4H-SiC (P63mc), carbon-site vacancy (VC), 4H polytype, charge -1, spin 1/2, on the quasi-cubic site of C, about Cs symmetry, nucleus: C with 4 Si at 1.88 to 1.89 Å, 4.79 Å from the atom with the most spin, mean of 2 alike by r²SCAN on HSE06 geometries (remark: in a test radical the isotropic part was over 25% off the all-electron value) -> A_iso(¹³C) 8.22 MHz, ¹³C anisotropic hyperfine parameter b (A∥ = a + 2b) 1.24 MHz
diamond (C), substitutional nitrogen (NC), charge 0, spin 1/2, about C3v symmetry, nucleus: C with 4 C at 1.53 to 1.55 Å, 2.35 Å from the atom with the most spin, mean of 3 alike by HSE06 -> A_iso(¹³C) 36.0 MHz, ¹³C anisotropic hyperfine parameter b (A∥ = a + 2b) 3.05 MHz, Voronoi atomic spin population ρ 0.029 electrons, s-orbital spin population in the atom's PAW sphere 0.005 electrons, PAW-sphere p spin population of the atom 0.014 electrons